Simulation summary

V6Mn7 (space group R-3m)
functional: r2SCAN
plasma frequency: 2.03 eV
rms Fermi velocity: 1.69 ×10⁵ m/s
resistivity times mean free path: 22.1 ×10⁻¹⁶ Ω m²
lowest plasma frequency: 1.97 eV
highest plasma frequency: 2.06 eV
resistivity times mean free path along best axis: 21.3 ×10⁻¹⁶ Ω m²

Hg3(SO4)2(OH)2·H2O (space group C2/c)
functional: r²SCAN+rVV10
electron mass within layers: 0.49 m_e
electron density of states mass: 0.52 m_e
effective density of conduction states at 300 K: 9.3e+18 per cm³
distance to the next conduction band: 0.50 eV
hole mass: 4.6 m_e
hole mass within layers: 3.9 m_e

CaAu3AlSn (space group C2/c)
functional: r2SCAN
resistivity times mean free path along worst axis: 34.9 ×10⁻¹⁶ Ω m²

V2MoGe6 (space group C222)
functional: r2SCAN
states at the Fermi level per eV per atom of its element (V 3d): 0.82
states at the Fermi level per eV per atom of its element (Mo 4d): 0.44
states at the Fermi level per eV per atom of its element (Ge 4s): 0.009
states at the Fermi level per eV per atom of its element (Ge 4p): 0.057

Ti3MoGa (space group Cmcm)
functional: r2SCAN
unscreened plasma energy of free electrons: 2.46 eV
least unscreened plasma energy over polarisations: 2.02 eV
lowest plasmon: 18.17 eV
sunlight absorbed by an opaque piece: 40 %
daylight through a 10 nm film: 16 %
width of hyperbolic range: 0.00 eV

Ba2Cu2TeSeF2 (space group P4mm)
functional: r2SCAN
formation energy: -2.19 eV per atom

Ba2Au3Sn4Sb (space group P-4m2)
functional: r2SCAN
calculated band gap with spin-orbit coupling: 0.00 eV

PdTeCl2 (space group P-1)
functional: r²SCAN+rVV10
hole density of states mass: 3.9 m_e
effective density of valence states at 300 K: 1.9e+20 per cm³
distance to the next valence band: 0.05 eV